DFT results

1. anatase TiO2 in I41/amd, N on O's site next to N on O's site, charge +1, spin 1/2, about Cs symmetry, nucleus: Ti with 5 O at 1.93 to 2.01 Å and 1 N at 2.05 Å, 2.05 Å from the atom with the most spin: DD-PBE0 on HSE06 geometries (remark: hardly checked against measurements for such a metal; this charge is never the stable one; much of the isotropic part may be the PAW potential's error; the orbital term is left out, and may be large) ⁴⁷Ti Fermi contact term a_iso 9.71 MHz
2. 4H-SiC in P63mc, Si on C's site next to Ti on Si's site, 4H polytype, charge -1, spin 1/2, on the quasi-cubic site of C and the quasi-cubic site of Si, about Cs symmetry, nucleus: Ti with 4 C at 1.98 to 2.36 Å and 3 Si at 2.35 to 2.64 Å, part of the defect and with the most spin: r2SCAN on HSE06 geometries (remark: transition-metal guests' couplings missed their lab check; a mean over unlike nuclei or directions; much of the isotropic part may be the PAW potential's error; the orbital term is left out, and may be large; in a test radical the isotropic part was over 25% off the all-electron value) ⁴⁷Ti Fermi contact term a_iso 6.99 MHz